First-principles data

crystal  case  method  remark  result
bare cobalt(0001)  reaction HfCl4 → HfCl3* + Cl* at a full inhibitor layer of (dimethylamino)trimethylsilane (bound by SiMe3(NMe2) → SiC5H14N* + ½ H2; 2.0 per nm²), less one molecule per cell,, 1.47 nm² cell  optB88-vdW//r2SCAN+rVV10  not checked against measurements; from a constrained structure, not a true saddle  E_TS − E(separated reactants) -2.25 eV; surface reaction barrier starting from the adsorbed state 0.11 eV; ΔE_TS, inhibited minus uninhibited surface, each at its best site -0.50 eV
bare Ru(0001)  reaction Ru(C6H6)(chd) → Ru(chd)* + C6H6* (Ru(C6H6)(chd) = (benzene)(1,3-cyclohexadiene)ruthenium) at a full inhibitor layer of acetic acid (bound by AcOH → C2H3O2* + ½ H2; 7.6 per nm²), less one molecule per cell,, 1.57 nm² cell  optB88-vdW//r2SCAN+rVV10  not checked against measurements; a structure isn't fully relaxed; a surface atom is drawn up, over an unknown barrier; from a constrained structure, not a true saddle; its electronic state is in doubt  E_TS − E(separated reactants) 6.04 eV; surface reaction barrier starting from the adsorbed state 6.71 eV; ΔE_TS, inhibited minus uninhibited surface, each at its best site 8.43 eV
a-SiC:H with 42 at.% H (modeled as Si40C44H60)  reaction Si-Si + H2O → Si-OH + H-Si of one molecule with one Si-Si bond, at one 2.49 Å bond picked for a low product, with the attacked Si bonded to 1 H, 2 C and 1 Si, and the leaving Si to 3 C and 1 Si at angles of 98°, 107° and 135° to the bond  rev-vdW-DF2 on r2SCAN+rVV10 geometries  barely checked against measurements; the glass is a bond-switching model; probably about 0.2 eV too low, to judge by coupled cluster on molecules  energy of the transition state with respect to the separated reactants (free molecule and glass) 1.67 eV; E_a (from the molecule's lowest state next to the bond) 1.83 eV
bare molybdenum(110)  reaction MoO2Cl2 → MoO2Cl* + Cl* at a full inhibitor layer of ethanol (bound by EtOH → C2H5O* + ½ H2; 5.9 per nm²), less one molecule per cell,, 1.54 nm² cell  r2SCAN+rVV10  not checked against measurements; an unconfirmed saddle; the reference layer relaxed to a lower form  E_TS − E(separated reactants) -4.46 eV; surface reaction barrier starting from the adsorbed state 0.01 eV
glassy HfAl2O5  reaction Al-O + NH3 → Al-NH2 + H-O of one molecule with one Al-O bond, at one 1.85 Å bond picked as typical, with the attacked Al bonded to 5 O, and the leaving O to 3 Al at angles of 100° and 131° to the bond  rev-vdW-DF2 on r2SCAN+rVV10 geometries  barely checked against measurements; a learned potential made the glass; other bonds change too; probably about 0.2 eV too low, to judge by coupled cluster on molecules; the search is unsure in glasses with a metal  energy of the transition state with respect to the separated reactants (free molecule and glass) 2.81 eV
amorphous HfO2 with 6.7 OH per nm²  reaction O-[C4H12NSi]* + HfCl4 → O-HfCl3* + [C4H12NSi]Cl at a full inhibitor layer of bis(dimethylamino)dimethylsilane (bound by SiMe2(NMe2)2 + H* → SiC4H12N* + C2H7N; 1.7 per nm²), 1.19 nm² cell  rev-vdW-DF2//r2SCAN+rVV10  not checked against measurements; an unconfirmed saddle; one patch of a glass that a learned potential made  E_TS − E(separated reactants) 1.01 eV; surface reaction barrier starting from the adsorbed state 2.80 eV
organosilicate glass (SiCOH) with one methyl group to three Si (modelled as Si30C10O55H30)  reaction Si-O + NH3 → Si-NH2 + H-O of one molecule with one Si-O bond, at one 1.62 Å bond picked as typical, with the attacked Si bonded to 4 O, and the leaving O to 2 Si at an angle of 137° to the bond  PBE0-D3(BJ) on r2SCAN+rVV10 geometries  barely checked against measurements; the glass is a bond-switching model; probably about 0.2 eV too low, to judge by coupled cluster on molecules  energy of the transition state with respect to the separated reactants (free molecule and glass) 1.65 eV; E_a (from the molecule's lowest state next to the bond) 1.90 eV
bare tungsten(110)  reaction Ru(tmm)(CO)3 → C7H5O3Ru* + H* (by C-H scission; Ru(tmm)(CO)3 = tricarbonyl(trimethylenemethane)ruthenium) at a full inhibitor layer of trimethoxy(propyl)silane (bound by Si(nPr)(OMe)3 → SiC5H13O2* + CH2O* + ½ H2; 2.0 per nm²), 1.48 nm² cell  rev-vdW-DF2//r2SCAN+rVV10  not checked against measurements; an unconfirmed saddle; the inhibitors move aside, over an unknown barrier  E_TS − E(separated reactants) 1.43 eV; surface reaction barrier starting from the adsorbed state 2.01 eV; ΔE_TS, inhibited minus uninhibited surface, each at its best site 6.43 eV
a-SiO2 with a surface OH coverage of 4.1 per nm²  reaction [C4H11O2Si]* + Mo(CO)6 → [C4H11O2Si]Mo(CO)5* + CO at a full inhibitor layer of butyltrihydroxysilane (bound by Si(nBu)(OH)3 + H* → SiC4H11O2* + H2O; 2.8 per nm²), less one molecule per cell,, 1.45 nm² cell  rev-vdW-DF2//r2SCAN+rVV10  not checked against measurements; one patch of a glass that a learned potential made; the slab has a lower form  E_TS − E(separated reactants) 0.72 eV; surface reaction barrier starting from the adsorbed state 1.38 eV; reaction energy from the separated reactants to the adsorbed products 0.30 eV; reaction energy from the separated reactants to the separated products 0.30 eV
bare C54-TiSi2(001)  reaction [C4H12NSi]* + Hf(NMe2)4 → NMe2* + [C4H12NSi]Hf(NMe2)3* (Hf(NMe2)4 = tetrakis(dimethylamido)hafnium) at a full inhibitor layer of bis(dimethylamino)dimethylsilane (bound by SiMe2(NMe2)2 → SiC4H12N* + C2H6N*; 1.3 per nm²), 1.57 nm² cell  r2SCAN+rVV10  not checked against measurements; from a constrained structure, not a true saddle; other bonds change too; the slab has a lower form  E_TS − E(separated reactants) 2.84 eV; surface reaction barrier starting from the adsorbed state 3.53 eV
amorphous Al2O3 with 7.2 OH per nm²  reaction O-H* + HfCl4 → O-HfCl3* + HCl at a full inhibitor layer of aniline (bound by aniline + OH* → C6H6N* + H2O; 4.5 per nm²), 1.11 nm² cell  HSE06-D3(BJ)//r2SCAN+rVV10  not checked against measurements; from a constrained structure, not a true saddle; one patch of a glass that a learned potential made; other bonds change too; the slab has a lower form  E_TS − E(separated reactants) 4.57 eV; surface reaction barrier starting from the adsorbed state 5.01 eV; ΔE_TS, inhibited minus uninhibited surface, each at its best site 6.45 eV
amorphous Ta2O5 with 4.7 OH per nm²  reaction Ru(tmm)(CO)3 → Ru(tmm)(CO)2* + CO (Ru(tmm)(CO)3 = tricarbonyl(trimethylenemethane)ruthenium) at a full inhibitor layer of aniline (bound by aniline + OH* → C6H6N* + H2O; 3.9 per nm²), 1.27 nm² cell  rev-vdW-DF2//r2SCAN+rVV10  not checked against measurements; from a constrained structure, not a true saddle; one patch of a glass that a learned potential made; the slab has a lower form  E_TS − E(separated reactants) 3.81 eV; surface reaction barrier starting from the adsorbed state 4.27 eV; ΔE_TS, inhibited minus uninhibited surface, each at its best site 2.93 eV